Compound	Symmetry	Case	Functional	Remark	Result
ordered Ta0.75Nb0.25S2	-	2D slab	DFT-PBEsol	without LO-TO splitting	highest optical phonon frequency at Γ 390 1/cm
WMo2S4Se2	P3m1	-	DFT-PBE	-	harmonic mean of the directional hole effective masses 0.929 m0
RhCo3	P-6m2	-	rSCAN	-	magnetic moment per atom 1.55 μ_B/atom
LaYPt4Si4	Cmmm, #65	-	optB88-vdW	-	theoretical band-gap energy 0.00 eV
cubic barium ruthenium trioxide	-	applied [110]–[001] shear of +2.25%	DFT-PBEsol	-	near-Fermi-level density of states (DOS, window half-width ≈ 0.2 eV) 0.676 states/eV per atom; spin polarization around the Fermi energy 3.68 %; largest on-site spin moment 0.649 μB; elastic strain energy 1.849 meV/atom; shear stress σs 2.084 GPa
YSc4AlN6	Pm, #6	applied [001]–[010] shear of +3.6%	AM05	doubtful: the gap is so narrow that the bands may be crossed or inverted	theoretical direct band gap 0.095 eV
hcp Ir	P63/mmc	+2% biaxial strain in the (0001) plane	DFT (r2SCAN)	-	lowest optical-branch frequency at the BZ center (negative for an imaginary mode) 123.4 1/cm
Ni2Cu3Al3	C2/m, #12	+3% biaxial (010) strain at constant perpendicular cell length	DFT (LDA)	-	near-Fermi-level density of states (DOS, window half-width ≈ 0.2 eV) 0.348 states/eV per atom; elastic strain energy 17.93 meV/atom; average in-plane stress (tensile positive) 7.155 GPa